DFT results

Calculations on Ta3Co2Mo4 in P-3m1, trigonal with optB88-vdW (remark: doubtful: it includes the strain energy of another functional's geometry) yield an energy of formation of 0.1 eV per atom.
With PET-MAD-S 1.6 (machine-learned potential), we obtain for Mg2Y3 in P4/mmm, tetragonal (at 3 gigapascals) a volume of 27 Å³ per atom.
With PBEsol+DMFT, we obtain for MgRh2CoC in P4/mmm, tetragonal a largest lasting moment of a d shell in the paramagnet of 0.889 μB, a largest instantaneous moment of a d shell of 1.538 μB and a mass enhancement of the quasiparticles of 2.620.
Calculations on V2CrS4Se2 in P3m1, trigonal (under biaxial strain of +2.25% in the (0001) plane, other dimensions fixed) with rev-vdW-DF2 yield a net moment of 0.2 μB per atom.